Simulation summary

Calculations on the reaction Rh(C2H4)2(Cp)* → Rh(cyclo[CCHCHCHCH])(C2H4)2* + H* on Rh(211) precovered with 7.3 CO per nm² (supercell area of 1.78 nm²) with rev-vdW-DF2 (remark: this method missed its lab check on clean surfaces' barriers; an adsorbate's ring lies on the surface, and has nearly left its metal; an adsorbed state may be short-lived) yield an activation barrier from the adsorbed reactant of 0.44 eV.

With RPBE//rev-vdW-DF2, we obtain for the splitting of surface-bound HI into hydrogen and iodine adatoms on the (111) face of iridium already carrying 7.8 CO per square nanometer (supercell area of 1.03 nm²) (remark: the layer rearranges into a higher form than its reference, and a lower one may exist; an adsorbed state may be short-lived; the saddle is mainly another motion than the bond's breaking; the reactant is unbound in this method, so this means little) an activation barrier from the adsorbed reactant of 0.15 eV.